the gas-phase reaction Pb(OEt)2 → Pb(OEt) + OEt by PBE0-D3(BJ) → initial-state Pb-O bond length for the ligand that is lost 2.091 Å, total Wiberg-Mayer bond order to the leaving ligand 0.79, relaxed force constant of the cleaved bond, before cleavage 240 N/m, Bader charge of the leaving ligand in the reactant -0.63 e, D_e (frozen fragment geometries) 315 kJ mol⁻¹
the gas-phase reaction Pb(OtBu)2 → Pb(OtBu) + OtBu by PBE0-D3(BJ) → initial-state Pb-O bond length for the ligand that is lost 2.103 Å, total Wiberg-Mayer bond order to the leaving ligand 0.77, relaxed force constant of the cleaved bond, before cleavage 219 N/m, Bader charge of the leaving ligand in the reactant -0.63 e, D_e (frozen fragment geometries) 317 kJ mol⁻¹